PBEsol on HSE06 geometries run on alpha-Al2O3 [R-3c], Ca on Al's site next to interstitial Cu, charge +2, spin 1, about C1 symmetry, nucleus: Al with 6 O at 1.80 to 1.99 Å and 1 Cu at 2.27 Å, 2.27 Å from the atom with the most spin (remark: the isotropic part lacks core polarization) finished: ²⁷Al isotropic hyperfine coupling constant = -4.79 MHz, ²⁷Al anisotropic hyperfine constant b (A∥ = a + 2b) = 0.65 MHz
r²SCAN on HSE06 geometries run on AlN, titanium atom occupying an aluminum lattice site neighboring a silicon atom occupying an aluminum lattice site (Ti_{Al}–Si_{Al}), charge +1, spin 1/2, about C1 symmetry, nucleus: Al with 4 N at 1.86 to 1.95 Å, 3.15 Å from the atom with the most spin (remark: the isotropic part lacks core polarization) finished: ²⁷Al isotropic hyperfine coupling constant = 9.62 MHz, ²⁷Al anisotropic hyperfine constant b (A∥ = a + 2b) = 0.96 MHz